* NbNiB2 (0 0 1) [Pnma], 4.1 Å thick film: r2SCAN average nearest-neighbour interatomic distance 1.929 angstrom, distance between the top and bottom atomic planes of the slab 2.717 angstrom, shortest interatomic distance 1.711 angstrom
* CaLa2Ir [R-3m], (11-20) surface, 4.1 Å film: optB88-vdW (remark: doubtful: it includes the strain energy of another functional's geometry) surface formation energy 1.06 J/m^2
* K2ThAu2Te4 (0 1 0) [C2/m], 9.1 Å thick film: MS-B86bl E_vac − E_VBM 4.25 eV
* Sc2AgAuSn2S8 [Imm2]: PBEsol mass density 4.898 g/cm³, average nearest-neighbour interatomic distance 2.478 angstrom, lattice parameter a 7.460 angstrom, b 7.575 angstrom, c 10.66 angstrom, average distance d_avg from Ag to the 4 nearest atoms 2.457 angstrom
* SrMnF6 (11-20) [R-3m], 10.7 Å thick film: r2SCAN+rVV10 magnetic moment 0.38 μB/atom
* MgNiO3 [R-3], neutral H_i, 40 atoms/cell: r2SCAN M_tot per cell 1 μ_B, maximum local spin moment 0.850 μ_B
* YMn2Al2C [P4/mmm], neutral Mn_Al, 24 atoms/cell: r2SCAN density of states within about 0.4 eV of the Fermi energy 0.450 states/eV per atom, degree of spin polarisation around EF -18.42 %, M_tot per cell 14.35 μ_B, maximum local spin moment 3.675 μ_B
* Li7AuN2 [Cmmm], Si_N, 1 in every 12 substituted: LC-ωPBE (remark: doubtful: the moment doesn't fit the electron count, so bands are partly filled on this k-mesh) calculated energy separation between the highest filled and lowest empty states 0.000 eV, M_tot per cell 0.750 μ_B, maximum local spin moment 0.115 μ_B
* beta-yttrium pyrosilicate, Zn_Si, 1 in every 6 substituted: HSE06 lattice parameter a 6.828 angstrom, b 9.231 angstrom, c 4.816 angstrom, ⟨d⟩ from the doped site to its 4 NNs 1.913 angstrom, ΔV_atom/V_atom 3.518 %
* In2Ga3AlN6 [R3], P_N (site 4 of 4), 1 in every 12 substituted: LDA (remark: doubtful: it includes the strain energy of another functional's geometry) substitutional energy 1.78 eV
* Ga2Al [P4/mmm], (001) surface, 18.4 Å film: r2SCAN+D3(BJ) electron work function 4.34 eV
* NbRhNi [Amm2], Ti substituting for Nb (next to 2 Nb, 4 Ni and 6 Rh), 25% Ti: PBEsol density of states within about 0.4 eV of the Fermi energy 0.701 states/eV per atom